Simulation summary

AuSn (Pm-3m)
functional: AM05
remark: doubtful: it includes the strain energy of another functional's geometry
relative energy vs. the P63/mmc polymorph: 141.0 meV atom⁻¹